First-principles data

Crystal & Space group & System & Functional & min. optical phonon freq. at Γ (imag. as negative) [cm⁻¹] \\
\hline
B2NP & R3m & (0001) in-plane biaxial strain of +1.5% & r²SCAN & 199.8 \\